Computed values

Within rev-vdW-DF2, CH3OH(ads) → CH2OH(ads) + H(ads) on Ru(10-15) at a C2H5 precoverage of 5.9 nm⁻² (1.35 nm² cell) (remark: not checked against measurements; the layer rearranges into a higher form than its reference, and a lower one may exist; the layer rearranges into a lower form than its reference; the layer has a lower arrangement that the search missed; the search may have missed a lower arrangement of the layer) is found to have a reaction energy at infinite separation of the adsorbed species of 0.01 eV.
A surface Al atom (bonded to 8 Al, and to Co of the adsorbate; 0.1 Å below the adsorbate-free surface's top heavy atom; one of 2 alike) beside the adsorbed product of the step CoCp2 → Co(C5H5)* + C5H5* on clean Al(111) (coverage 0.91 per nm²) was studied in PBEsol ΔSCF on r²SCAN+rVV10 geometries (remark: its lab check passed, but had no case like this; the product may have lower forms), where its Al 2p3/2 BE (vs. E_F, one-point calibration to experiment) equals 72.35 eV and its aluminum 2p3/2 core-electron binding energy shift (ΔCEBE) from the same level in the substrate equals -0.29 eV.
Within rev-vdW-DF2//r²SCAN+rVV10, the removal of one surface atom as W(g) on initially bare W(100), after adsorbing 15.0 F per nm² (0.80 nm² cell) (remark: not checked against measurements; an upper bound; r2SCAN+rVV10's magnetism here may be an artefact) is found to have a lowest removal energy found among the sites, with any ligands supplied by the surface of 10.92 eV.
A freestanding 0.83-nm-thick (110)-oriented thin film of hafnium disilicide (space group #63) (14 atomic layers, both faces Si-terminated and cut 0.38 Å above the next Si layer, 300 K, current along [1-10]) was studied in PBEsol + non-self-consistent spin-orbit coupling on rescaled r²SCAN geometries (remark: not checked against measurements), where its Sharvin conductance per unit width with E_F shifted by -0.2 eV equals 3.56 G₀/nm, its Sharvin conductance per unit width with E_F shifted by -0.1 eV equals 3.44 G₀/nm, its Sharvin conductance per unit width with E_F shifted by +0.1 eV equals 1.99 G₀/nm and its Sharvin conductance per unit width with E_F shifted by +0.2 eV equals 2.39 G₀/nm.
The band of the Cu-O stretch of O bonded to Cu and Mo (one mode per cell) at the reacting site after the step MoO2Cl2 → MoO2Cl* + Cl* on clean Cu(100) (1.0 nm² cell) was studied in PBEsol (remark: the product may have lower forms), where its bond length averaged over the stretching bonds equals 1.994 Å.
Within PBE0-D3(BJ)/SMD//B3LYP-D4, the Al-N bond cleavage of AlCl2(H2O)-NHAl(OH)2(H2O) by aqueous H2O2 on a path conserving the O-O bond of H2O2, with AlCl2(H2O)-NHAl(OH)2(H2O) a cluster model of AlN (3 further explicit waters, etchant at 1 mol/L, a path on which the metal first binds the new group) (remark: this method missed its lab check; includes the metal's uptake of water; the metal may hold too few waters; forms with a further bridge, which can be much lower, were left out) is found to have a ΔG of the reactant complex vs. separated reactants (25 °C) of -16.4 kJ mol⁻¹, a Gibbs free energy of the first transition state (Al-O bond formation and H transfer) relative to the separated reactants at 25 °C of 26.1 kJ mol⁻¹, a G_rel of the intermediate after coordination of a new non-water ligand to the metal and before bond cleavage (25 °C, reference: separated reactants) of 9.9 kJ mol⁻¹, a ΔG_TS2 relative to the free reactants (Al-N breaking, T = 25 °C) of 65.0 kJ mol⁻¹ and a Gibbs free energy change from the separated reactants to the product complex at 25 °C of -42.7 kJ mol⁻¹.
Within HSE06, a P vacancy near the interface of Al2O3 on InP(001) with In surface termination (1.9 Å into the InP from interface 2, the lower cation-terminated (001) face of InP against Al2O3, at a site bonded to 4 In) (remark: one site in one model) is found to have a net spin magnetic moment in charge state -3 of 0.00 μB and a closest In–In distance across the vacancy at charge -3 of 3.04 Å.
the reaction Mo((CH3)3CN)2(N(CH3)2)2* → Mo(CH3C(CH2)(CH3)N)((CH3)3CN)(N(CH3)2)2* + H* on Si-terminated tetragonal MoSi2(112) precovered with 4.8 H per nm² (1.65 nm² cell) was studied in RPBE//rev-vdW-DF2, where its apparent activation energy relative to the gas-phase reactant equals 2.34 eV.
Within HSE06, an O vacancy in amorphous In-Ga-Sn oxide (In:Ga:Sn = 4:1:1) (mean over 3 sites with 3 In + 1 Ga around the O site, Fermi level at the conduction band minimum, against ½O2) (remark: a learned potential made the glass; not checked against measurements; some of its traps are shallow in r2SCAN, and may ionise in a larger cell) is found to have an E_form, charge state 0 of 3.84 eV.
an individual Ta atom on the (211) surface of Mo was studied in r²SCAN+rVV10 (remark: the slab's magnetism may be an artefact), where its closest Mo separation at the energetically most favourable adsorption site equals 2.49 Å, its height h at the preferred adsorption site, above the top atom of the clean surface equals 1.16 Å, its Bader charge at the lowest-energy site equals 0.21 e and its adatom local spin magnetic moment, magnitude, by Hirshfeld analysis at the energetically most favourable site equals 0.00 μB.
a single O adatom on Nb(100) was studied in transition-state theory on r²SCAN+rVV10 (remark: this method missed its lab check on barriers), where its single-path hopping rate in the most favorable direction at 25 °C equals 29 s⁻¹, its single-path hopping rate in the most favorable direction at 100 °C equals 5500 s⁻¹, its single-path hopping rate in the most favorable direction at 250 °C equals 2.1e+06 s⁻¹ and its single-path hopping rate in the most favorable direction at 400 °C equals 5.7e+07 s⁻¹.
the product complex of the gas-phase ligand exchange Ti(CH3CH(CH3)O)4 + Si2H6 → TiH(CH3CH(CH3)O)3 + CH3CH(CH3)OSiH2SiH3 (singlet) was studied in ωB97X-D3(BJ), where its distance between the Si and O atoms that become bonded in the reaction equals 1.70 Å and its MBO of the Si–O bond that forms in the reaction equals 0.87.
Within optB88-vdW//rev-vdW-DF2, the reaction Cu(hfac)(vtms)* → Cu(CF3C(O)CC(CF3)O)(vtms)* + H* on Al-terminated θ-CuAl2(001) precovered with 15.9 Al per nm² (1.83 nm² cell, hfac: hexafluoroacetylacetonate, vtms: vinyltrimethylsilane, SiC5H12) (remark: the same calculation in rev-vdW-DF2 missed its lab check on clean surfaces' barriers; the barrier may be far too high, as the path may not begin at the reactant's lowest pose; the clean surface was searched harder than the layer) is found to have a TS energy shift, covered minus clean surface, gas-referenced of 1.25 eV.
B on C's site next to P on Si's site in 3C-SiC (space group F-43m) (3C polytype, charge +1, spin 1/2, about Cs symmetry, nucleus: C with 4 Si at 1.87 to 1.89 Å, 3.15 Å from the atom with the most spin, mean of 2 alike) was studied in DD-PBE0 on HSE06 geometries (remark: probably depends on the cell's size), where its A_iso(¹³C) equals 1.70 MHz, its axial component b of the carbon-13 hyperfine tensor (A∥ = a + 2b) equals 2.67 MHz and its integrated spin magnetization in the atom's Voronoi volume equals 0.022 electrons.
SiHI2* → SiI2* + H* on Ru/Si-terminated RuSi(110) (CsCl-type) with 10.3 Si per nm² already adsorbed (0.97 nm² cell) was studied in rev-vdW-DF2 (remark: not checked against measurements), where its reaction energy at infinite separation of the adsorbed species equals -0.68 eV.
Within rev-vdW-DF2, an ordered monolayer of the thiol C6H6S (R-SH → RS* + ½ H2, R = phenyl) on bare WC(0001), ending in W (3.9 molecules per nm², 2 per cell) (remark: not checked against measurements; a ring has leant over, and binds through its carbons) is found to have a grafting energy per molecule from the vapour onto the ungrafted surface (favourable when negative) of -3.00 eV and a ΔE_rxn per unit area (vs uncoated surface + gas, negative if exothermic) of -11.7 eV/nm².